Crystal  Symmetry  System  Functional  Result
wakefieldite (yttrium vanadate)  -  -  r2SCAN meta-GGA  average voltage vs. Li down to 0.05 V 0.97 V; Li storage capacity down to 0.05 V 657 mAh/g; ΔV/V0 after Li uptake to a lower cutoff of 0.05 V 38 %
Sc5U3S8  R-3m  -  r2SCAN+rVV10  average voltage vs. Li down to 0.05 V 0.26 V; Li storage capacity down to 0.05 V 359 mAh/g; ΔV/V0 after Li uptake to a lower cutoff of 0.05 V 80 %
MnPa2O6  C2/c  -  r2SCAN meta-GGA  average voltage vs. Li down to 0.05 V 0.38 V; Li storage capacity down to 0.05 V 525 mAh/g; ΔV/V0 after Li uptake to a lower cutoff of 0.05 V 80 %
Pu5Nb2O12  C2/m  -  a search for the whole electrode reaction (r2SCAN), in part estimated by learned potentials  average voltage vs. Li down to 0.05 V 0.34 V
Sc7U2S10  Pm  metal: Li, role: anode  r2SCAN meta-GGA  average voltage vs. Li down to 0.05 V 0.27 V; Li storage capacity down to 0.05 V 482 mAh/g; ΔV/V0 after Li uptake to a lower cutoff of 0.05 V 83 %
gamma-lithium metaborate  -  metal: Li, role: anode  r2SCAN meta-GGA  average voltage vs. Li down to 0.05 V 0.51 V; Li storage capacity down to 0.05 V 2155 mAh/g; ΔV/V0 after Li uptake to a lower cutoff of 0.05 V 144 %
TiNbO4  Cmmm  -  r2SCAN meta-GGA  average voltage vs. Li down to 0.05 V 0.75 V; Li storage capacity down to 0.05 V 960 mAh/g; ΔV/V0 after Li uptake to a lower cutoff of 0.05 V 85 %
fergusonite LaNbO4  C2/c  -  r2SCAN meta-GGA  average voltage vs. Li down to 0.05 V 0.70 V; Li storage capacity down to 0.05 V 453 mAh/g; ΔV/V0 after Li uptake to a lower cutoff of 0.05 V 41 %